DFT results

Crystal  Space group  Case  Theory  Remark  Result
cubic Y2O3  -  interstitial tantalum atom (Ta_i), in the energetically most favorable arrangement on its migration route  HSE06  the supercell may bias an open shell's anisotropy; not checked against measurements  lowest principal value of the force dipole tensor at defect charge q = +2, Fermi level at the top of the valence band (positive when it dilates the crystal) 10.9 eV; elastic dipole P_mid (intermediate eigenvalue, positive for outward expansion of the crystal), charge +2, EF = VBM 10.9 eV; maximum eigenvalue of the elastic dipole tensor Pij for q = +2 and EF = E_VBM (positive = expansive) 14.8 eV
α-quartz SiO2  P3221  Mg on Si's site next to interstitial Na, in its lowest form at each charge  HSE06  the supercell may bias an open shell's anisotropy; depends on the cell's size; not checked against measurements  lowest eigenvalue of the elastic dipole tensor in charge state 0 (positive for lattice expansion) -1.9 eV; middle principal value of the elastic dipole tensor Pij at q = 0 (positive = expands the crystal) 7.0 eV; elastic dipole tensor, max. principal value (q = 0, > 0 for expansion) 16.6 eV
CuAu-I ordered InGaAs2  P-4m2  carbon on the arsenic site next to carbon on the arsenic site (C_As–C_As), alloy with ordered site occupancies, energetically preferred defect structure taken separately for each charge  DD-r2SCAN  not checked against measurements  lowest principal value of the force dipole tensor at defect charge q = +2, Fermi level at the top of the valence band (positive when it dilates the crystal) -7.3 eV; elastic dipole P_mid (intermediate eigenvalue, positive for outward expansion of the crystal), charge +2, EF = VBM -3.0 eV; maximum eigenvalue of the elastic dipole tensor Pij for q = +2 and EF = E_VBM (positive = expansive) 2.1 eV
sapphire (Al2O3)  -  carbon on the aluminum site next to germanium on the aluminum site (C_Al–Ge_Al), global-minimum configuration found for each charge state  DD-r2SCAN  the supercell may bias an open shell's anisotropy; not checked against measurements  lowest principal value of the force dipole tensor at defect charge q = +1, Fermi level at the top of the valence band (positive when it dilates the crystal) -8.1 eV; elastic dipole P_mid (intermediate eigenvalue, positive for outward expansion of the crystal), charge +1, EF = VBM -8.1 eV; maximum eigenvalue of the elastic dipole tensor Pij for q = +1 and EF = E_VBM (positive = expansive) 14.3 eV
wurtzite ZnO  P63mc  Sn on Zn's site next to a vacancy of Zn, in its lowest form at each charge  HSE06  not checked against measurements  lowest principal value of the force dipole tensor at defect charge q = +1, Fermi level at the top of the valence band (positive when it dilates the crystal) 4.3 eV; elastic dipole P_mid (intermediate eigenvalue, positive for outward expansion of the crystal), charge +1, EF = VBM 12.5 eV; maximum eigenvalue of the elastic dipole tensor Pij for q = +1 and EF = E_VBM (positive = expansive) 12.7 eV
cubic BN  -  scandium on the boron site next to the boron vacancy (Sc_B–V_B), in the energetically most favorable arrangement on its migration route  HSE06  not checked against measurements  lowest principal value of the force dipole tensor at defect charge q = -3, Fermi level at the top of the valence band (positive when it dilates the crystal) 20.3 eV; elastic dipole P_mid (intermediate eigenvalue, positive for outward expansion of the crystal), charge -3, EF = VBM 45.1 eV; maximum eigenvalue of the elastic dipole tensor Pij for q = -3 and EF = E_VBM (positive = expansive) 54.5 eV
4H-SiC  -  boron on the silicon site next to chlorine on the carbon site (B_Si–Cl_C), global-minimum configuration found for each charge state  HSE06  not checked against measurements  lowest eigenvalue of the elastic dipole tensor in charge state 0 (positive for lattice expansion) 2.4 eV; middle principal value of the elastic dipole tensor Pij at q = 0 (positive = expands the crystal) 7.3 eV; elastic dipole tensor, max. principal value (q = 0, > 0 for expansion) 13.0 eV
monoclinic HfO2  -  fluorine on the oxygen site next to lutetium on the hafnium site (F_O–Lu_Hf), global-minimum configuration found for each charge state  DD-r2SCAN  the supercell may bias an open shell's anisotropy; not checked against measurements  lowest principal value of the force dipole tensor at defect charge q = -1, Fermi level at the top of the valence band (positive when it dilates the crystal) 5.8 eV; elastic dipole P_mid (intermediate eigenvalue, positive for outward expansion of the crystal), charge -1, EF = VBM 7.9 eV; maximum eigenvalue of the elastic dipole tensor Pij for q = -1 and EF = E_VBM (positive = expansive) 13.9 eV